Computed values

| Formula | Symmetry | Functional | Result |
|---|---|---|---|
| Zr3Ni6Zn2 | Im-3m | DFT (r2SCAN) | interband ε2 (0.5 eV) 114; interband ε2 (0.75 eV) 72; interband ε2 (1 eV) 48; interband ε2 (1.25 eV) 39; interband ε2 (1.5 eV) 38; interband ε2 (2 eV) 30 |
| intermetallic Ho5Ir3 | #193 | DFT (r2SCAN) | interband ε2 (3 eV) 16; interband ε2 (5 eV) 6.5 |
| yttrium nickel germanide (Y3Ni2Ge2) | #71 | DFT (r2SCAN) | interband ε2 (0.5 eV) 38; interband ε2 (0.75 eV) 32; interband ε2 (1 eV) 41; interband ε2 (1.25 eV) 26; interband ε2 (1.5 eV) 25; interband ε2 (2 eV) 14 |
| YScCu | Pnma | DFT (r2SCAN) | interband ε2 (3 eV) 9.3; interband ε2 (5 eV) 6.3 |
| Y6Zn23P | Fm-3m | DFT (r2SCAN) | interband ε2 (0.5 eV) 72; interband ε2 (0.75 eV) 44; interband ε2 (1 eV) 51; interband ε2 (1.25 eV) 43; interband ε2 (1.5 eV) 28; interband ε2 (2 eV) 26 |
| lanthanum nickel copper phosphide (La2Ni3CuP4) | #115 | DFT (r2SCAN) | interband ε2 (0.5 eV) 51; interband ε2 (0.75 eV) 45; interband ε2 (1 eV) 27; interband ε2 (1.25 eV) 16; interband ε2 (1.5 eV) 11; interband ε2 (2 eV) 15 |
| nickel indium silicide (Ni9InSi2) | #123 | DFT (r2SCAN) | interband ε2 (3 eV) 9.1; interband ε2 (5 eV) 8.3 |
| yttrium palladium sulfide (YPd5S) | #123 | DFT (r2SCAN) | interband ε2 (0.5 eV) 37; interband ε2 (0.75 eV) 20; interband ε2 (1 eV) 21; interband ε2 (1.25 eV) 26; interband ε2 (1.5 eV) 30; interband ε2 (2 eV) 20 |